r²SCAN on r²SCAN+rVV10 geometries predicts that a Cl atom (in ClSi; bonded to Si, and to Hf of the surface) of reacted SiCl2 (split into ClSi (on Hf and O) and Cl (on Hf)) on hydroxylated monoclinic HfO2(-111), with 2.3 terminal OH and 2.3 bridging OH per nm² (coverage 0.76 per nm²) (remark: other products may be lower) has a ground-state Bader charge of Cl of -0.74 e, a Bader charge of Cl with the core hole (hole charge included) of -0.01 e and a number of electrons gained by the adsorbate on core-hole formation from Bader analysis, which overestimates the charge transfer of 0.23.

r²SCAN on r²SCAN+rVV10 geometries predicts that a Cl atom (in Cl3Zr; bonded to Zr; one of 3 alike) of reacted ZrCl4 (split into Cl3Zr (on O) and Cl (on Si)) on a-SiO2 (4.1 Si-CH3/nm²) (coverage 0.69 per nm²) (remark: one small patch, and a learned potential made the glass; other products may be lower) has a ground-state Bader charge of Cl of -0.62 e, a Bader charge of Cl with the core hole (hole charge included) of 0.09 e and a number of electrons gained by the adsorbate on core-hole formation from Bader analysis, which overestimates the charge transfer of 0.15.

r²SCAN on r²SCAN+rVV10 geometries gives a Cl atom (bonded to Mo) of intact adsorbed MoOCl4 on clean Ir(111) (coverage 0.98 per nm²) (remark: partly dissociated, with a bond stretched by over 18%; at best metastable, as a reacted form is lower; a charge-transfer final state, so the main line may lie higher) a Bader charge of Cl with the core hole (hole charge included) of 0.04 e and a number of electrons gained by the adsorbate on core-hole formation from Bader analysis, which overestimates the charge transfer of 0.87.

r²SCAN on r²SCAN+rVV10 geometries predicts that a Cl atom (in Cl3In; bonded to In; one of 2 alike) of reacted InCl3 (inserted into a surface Si-Si bond) on H/Si(100)-(2×1) (1 ML, one H per dimer atom) (coverage 0.85 per nm²) (remark: other products may be lower) has a ground-state Bader charge of Cl of -0.59 e, a Bader charge of Cl with the core hole (hole charge included) of 0.09 e and a number of electrons gained by the adsorbate on core-hole formation from Bader analysis, which overestimates the charge transfer of 0.34.